DFT results

crystal; system; method; remark; Rh 3d5/2 XPS peak position on a Fermi-referenced binding-energy scale calibrated with one measured line [eV]; binding energy offset of the rhodium 3d5/2 photoemission peak from the substrate's own peak [eV]
uncovered (111) face of rhodium; "surface Rh atom (bonded to 9 Rh, and to C of the adsorbate; 0.1 Å above the adsorbate-free surface's top heavy atom; one of 3 alike) beside reacted COS (split into CO (on Rh) and S (on Rh)), areal coverage of 1.01 per square nanometer"; RPBE ΔSCF on r²SCAN+rVV10 geometries; "its lab check passed, but had no case like this; other products may be lower"; 306.90; -0.32